DFT results

crystal & space group & method & largest lasting moment of a d shell in the paramagnet [μB] & largest instantaneous moment of a d shell [μB] & mass enhancement of the quasiparticles \\
\hline
orthorhombic ordered NbW$_{0.5}$Mo$_{0.5}$ & Cmm2 & PBEsol+DMFT & 0.077 & 1.745 & 1.077 \\
orthorhombic NiSi & Pnma & PBEsol+DMFT & 0.020 & 0.973 & 1.105 \\
HfVGa & P4/nmm & PBEsol+DMFT & 0.358 & 1.931 & 1.248 \\
tetragonal intermetallic Mg$_3$NbIr$_4$ & P4/mmm & PBEsol+DMFT & 0.042 & 1.672 & 1.015 \\